Crystal  Space group  Theory  Remark  Result
Zn2Co3Hf2  C2/m  DFT-r2SCAN  -  hafnium 5d density of states at the Fermi energy per eV per hafnium atom 0.27; cobalt 3d density of states at the Fermi energy per eV per cobalt atom 0.20; zinc 3d density of states at the Fermi energy per eV per zinc atom 0.007
NiBaF5  Immm  r2SCAN+U  -  electron DOS mass mde 18 mₑ; 300 K effective density of conduction-band states NC 1.9e+21 per cm³; CB1–CB2 separation within the CBM spin channel 1.44 eV; mh* 2.1 mₑ; density of states effective mass of holes 10 mₑ; valence band effective density of states Nv at 300 K 8.2e+20 per cm³
Ni2Hf6S  C2/m  DFT-r2SCAN  -  5d orbital population per Hf atom (occupied states) 3.1; EF-referenced center of mass of the occupied Hf 5d partial DOS -2.08 eV; 3d orbital population per Ni atom (occupied states) 8.8; EF-referenced center of mass of the occupied Ni 3d partial DOS -2.64 eV; 3p orbital population per S atom (occupied states) 4.4; EF-referenced center of mass of the occupied S 3p partial DOS -6.27 eV
C32H26N2O4  P-1  r2SCAN+rVV10  -  average electron effective mass 1.80 mₑ
Cu3Al2  R-3m  DFT-r2SCAN  -  average Bader charge of Cu -0.90 e; average Bader charge of Al 1.34 e
Sn3Y4La2O2  I4/mmm  DFT-r2SCAN  -  lanthanum 5d density of states at the Fermi energy per eV per lanthanum atom 0.71; lanthanum 4f density of states at the Fermi energy per eV per lanthanum atom 0.084; yttrium 4d density of states at the Fermi energy per eV per yttrium atom 0.61; tin 5s density of states at the Fermi energy per eV per tin atom 0.004; tin 5p density of states at the Fermi energy per eV per tin atom 0.17; oxygen 2p density of states at the Fermi energy per eV per oxygen atom 0.031
NiAs-type BiNi  P63/mmc  DFT-r2SCAN  -  Bi quadrupolar coupling magnitude 161 MHz; highest zero-field quadrupole resonance frequency of the Bi nuclei 26.8 MHz
MoO2IBr  Cc  r2SCAN+rVV10  -  in-plane electron effective mass 0.56 mₑ; electron DOS mass mde 2.9 mₑ; 300 K effective density of conduction-band states NC 1.3e+20 per cm³; splitting between the lowest and second-lowest conduction bands 0.05 eV; mh* 1.0 mₑ; in-plane hole effective mass 1.1 mₑ
Rb3Sm2TbTe6  C2/m  DFT-HSE06  4f levels left out  calculated VBM–CBM gap 1.9 eV
SnPd14Ti  P4/mmm  DFT-r2SCAN  -  interband ε2 at 0.5 eV 94; interband ε2 at 0.75 eV 68; interband ε2 at 1 eV 46; interband ε2 at 1.25 eV 45; interband ε2 at 1.5 eV 40; interband ε2 at 2 eV 24
CaSnN2  I-42d  DFT-r2SCAN  -  ΔE_hull 48 meV/atom; E_coh 4.29 eV per atom; calculated density 4.91 g cm⁻³; formation energy E_f calculated with spin–orbit coupling (SOC) -0.553 eV per atom
La6PtAu2N  P21/c  DFT-r2SCAN  -  mean Bader atomic volume of lanthanum 26.6 Å³; mean Bader atomic volume of platinum 33.0 Å³; mean Bader atomic volume of gold 37.9 Å³; mean Bader atomic volume of nitrogen 16.0 Å³
NiNTe  Immm  r2SCAN+rVV10  -  Fermi-level density of states g(EF) in the presence of SOC 0.73 per eV per atom
Sn3Ag2Se8  C2/m  r2SCAN+rVV10  -  DOS at EF 0.30 per eV per atom
Ta4GeB2As  P-6m2  DFT-r2SCAN  -  5d orbital population per Ta atom (occupied states) 4.0; EF-referenced center of mass of the occupied Ta 5d partial DOS -3.19 eV; 4s orbital population per Ge atom (occupied states) 1.4; EF-referenced center of mass of the occupied Ge 4s partial DOS -8.99 eV; 4p orbital population per Ge atom (occupied states) 2.8; EF-referenced center of mass of the occupied Ge 4p partial DOS -3.22 eV
Zn2NiCo  P4/mmm  DFT-r2SCAN  -  mean Co spin magnetic moment including the spin polarization it induces 0.96 μB
layered perovskite Ti2Nd2O7  -  r2SCAN shifted to the HSE06 gap  -  static index of refraction (electronic only) 2.17; electronic contribution to the dielectric constant 4.69; real refractive index (589 nm) 2.22; zero-frequency electronic birefringence Δn(0) 0.063; 589 nm birefringence 0.068; Abbe's number 28
CsPHSe3  C2/m  r2SCAN+rVV10  -  5p orbital population per Cs atom (occupied states) 6.0; centroid of the occupied Cs 5p PDOS (E_VBM = 0) -7.74 eV; 3p orbital population per P atom (occupied states) 3.0; 1s orbital population per H atom (occupied states) 0.7; centroid of the occupied H 1s PDOS (E_VBM = 0) -5.37 eV; 4p orbital population per Se atom (occupied states) 4.5
Al5RhLa  P4/mmm  DFT-r2SCAN  -  5d orbital population per La atom (occupied states) 2.9; EF-referenced center of mass of the occupied La 5d partial DOS -2.46 eV; 4f orbital population per La atom (occupied states) 0.1; EF-referenced center of mass of the occupied La 4f partial DOS -1.57 eV; 4d orbital population per Rh atom (occupied states) 8.5; EF-referenced center of mass of the occupied Rh 4d partial DOS -3.29 eV
EuNp4N5  R-3m  DFT-r2SCAN  -  Fermi-level density of states g(EF) in the presence of SOC 0.85 per eV per atom
Sn4GaSb5  R3m  r2SCAN+rVV10  -  m* of holes parallel to the (001) plane 0.99 mₑ; mh* along c 0.14 mₑ
LaGeF  Cmcm  DFT-r2SCAN  -  ρλ product along the least favorable axis 419 ×10⁻¹⁶ Ω m²
Rb2Zn(H2P2O7)2·2H2O  P-1  DFT-r2SCAN  -  average electron effective mass 0.51 mₑ
YP2O7  Pa-3  DFT-r2SCAN  -  calculated VBM–CBM gap 0.0 eV